HSE predicts that a gallium vacancy near the interface of Si₃N₄ with the two polar faces of Al₀.₂₅Ga₀.₇₅N (interface 2: N-polar Al₀.₂₅Ga₀.₇₅N(0001̄) against Si₃N₄, site 3.9 Å into Al₀.₂₅Ga₀.₇₅N with 4 N neighbours) (remark: one site in one model; shallow levels aren't counted; a nearby site is lower; a lower state of another sort isn't counted; the defect moves or rebonds away from this site) has an equilibrium charge state with EF = E_VBM of Al₀.₂₅Ga₀.₇₅N of 4 e and a q(EF = E_CBM), Al₀.₂₅Ga₀.₇₅N of -3 e.

HISS gives an O vacancy near the interface of SiO2 on the polar faces of Al0.25Ga0.75N (1.8 Å into the amorphous SiO2 from interface 2, the N face, (000-1), of Al0.25Ga0.75N against SiO2, at a site bonded to 1 Ga + 1 Si) (remark: one site in one model; shallow levels aren't counted; the defect moves or rebonds away from this site) an equilibrium charge state with EF = E_VBM of Al₀.₂₅Ga₀.₇₅N of 2 e and a q(EF = E_CBM), Al₀.₂₅Ga₀.₇₅N of 0.00 e.